PBE0-D3(BJ)//ωB97X-D3(BJ) gives the gas-phase dissociative electron attachment e⁻ + InMe(SiH3) → In(SiH3) + CH3⁻ (remark: not checked against measurements) an E<sub>th</sub> (thermochemical, 0 K) of 1.34 eV.
B2GP-PLYP-D3(BJ)//ωB97X-D3(BJ) gives the gas-phase dissociative ionization e⁻ + ZnCp2 → ZnCp + Cp⁺ + 2 e⁻ (remark: not checked against measurements) an E<sub>th</sub> (thermochemical, 0 K) of 10.74 eV.